DFT results

r²SCAN gives the substitutional Mn-Cl pair (both on Cu sites) in Cu in Fm-3m (108-site cell, d_pair = 2.45 Å, site-to-site distance 2.53 Å, 4 host neighbors in common) (remark: this method missed its lab check on indium's pairs in Cu and Ag) a binding energy (positive if they attract) of 0.074 eV.
r²SCAN+rVV10 gives a single Bi adatom on freestanding graphene with a four-atom hole (one C and its three neighbours) passivated by one H per rim atom (6 rim atoms) (remark: this method missed its lab check) a binding energy (at its deepest site, against the free atom, positive if bound) of 0.36 eV and an energy relative to an adatom on the pristine sheet (at its deepest site) of -0.18 eV.
RPBE on rescaled r²SCAN geometries predicts that the interstitial-interstitial C–H complex in AlRu in Pm-3m (structure type: CsCl, supercell size: 108 sites) (remark: not checked against measurements) has a binding energy (of the most stable configuration found, positive if they attract) of 0.010 eV.
RPBE on rescaled r²SCAN geometries gives the Cl-O pair (Cl off-centre on a vacant Al site and interstitial O) in CuAl2 in I4/mcm (θ phase structure, 96-site supercell, 2.93 Å apart, sharing 2 host neighbours, Cl beside 3 Al and 2 Cu, O beside 4 Al) (remark: not checked against measurements; the lone Cl has another site of nearly the same energy; may include binding to the vacancy beside Cl) a binding energy (positive if they attract) of 0.323 eV.
HSE06+rVV10 on r²SCAN+rVV10 geometries gives one Cs atom on free-standing monolayer 1H-MoTe2 with O in place of one Te of the upper face (remark: the same calculation in r2SCAN+rVV10 missed its lab check) a binding energy (at its deepest site, against the free atom, positive if bound) of 2.85 eV, an energy relative to the free atom (at the transition state for passing through) of 3.78 eV, an energy relative to an adatom on the pristine sheet (at its deepest site) of -1.06 eV and an energy relative to an adatom on the pristine sheet (at the transition state for passing through) of 5.57 eV.
RPBE on rev-vdW-DF2 geometries predicts that 1H-NbS2 monolayer, free-standing, with one top-side S point vacancy and one Ta atom (remark: the same calculation in r2SCAN+rVV10 missed its lab check; at its deepest site the atom has taken the place of one Nb, which it pushed off) has a binding energy (at its deepest site, against the free atom, positive if bound) of 6.54 eV and an energy relative to an adatom on the pristine sheet (at its deepest site) of 0.44 eV.
HSE06+rVV10 on r²SCAN+rVV10 geometries predicts that one Bi atom on suspended single-layer 1H-WS2 with one O substituting for S on the upper side (remark: the same calculation in r2SCAN+rVV10 missed its lab check) has a binding energy (at its deepest site, against the free atom, positive if bound) of 0.43 eV, an energy relative to the free atom (at the transition state for passing through) of 7.83 eV, an energy relative to an adatom on the pristine sheet (at its deepest site) of -0.11 eV and an energy relative to an adatom on the pristine sheet (at the transition state for passing through) of 8.15 eV.
rev-vdW-DF2 on r²SCAN+rVV10 geometries predicts that one Cl atom on free-standing monolayer h-BN with a six-atom hole (one ring) (remark: barely checked against measurements) has a binding energy (at its deepest site, against the free atom, positive if bound) of 3.97 eV, an energy relative to ½ Cl2 (at its deepest site) of -2.55 eV and an energy relative to an adatom on the pristine sheet (at its deepest site) of -3.23 eV.
PBEsol on rescaled r²SCAN geometries gives the H-O pair (interstitial H and interstitial O) in Co in Fm-3m (108-site supercell, 5.00 Å apart, sharing no host neighbours, H beside 6 Co, O beside 6 Co) (remark: not checked against measurements) a binding energy (positive if they attract) of -0.010 eV.
rev-vdW-DF2 on r²SCAN+rVV10 geometries gives one C atom on free-standing monolayer h-BN with a vacancy cluster of one N and its three nearest neighbours (remark: barely checked against measurements) a binding energy (at its deepest site, against the free atom, positive if bound) of 9.72 eV and an energy relative to an adatom on the pristine sheet (at its deepest site) of -8.58 eV.
PBEsol on rescaled r²SCAN geometries predicts that the F(off-centre, vacant Ru site)–S(Ru site) pair in Ru in P63/mmc (2.53 Å pair in a 96-site cell, parent sites 2.71 Å apart, no host atom common to both first shells, F–Ru coordination number 3) (remark: the same calculation in r2SCAN missed its lab check on indium's pairs in Cu and Ag; may include binding to the vacancy beside F; the interaction reaches far, so further shells and periodic images may matter) has a binding energy (positive if they attract) of 1.209 eV.
HSE06-D3(BJ) on r²SCAN+rVV10 geometries predicts that a lone Se atom on free-standing 2D h-BN with a 6-atom ring vacancy, the pore rim of 6 atoms each carrying one H (remark: barely checked against measurements; a lower state that displaces an atom of the sheet isn't counted) has a binding energy (at its deepest site, against the free atom, positive if bound) of 0.70 eV and an energy relative to an adatom on the pristine sheet (at its deepest site) of -0.22 eV.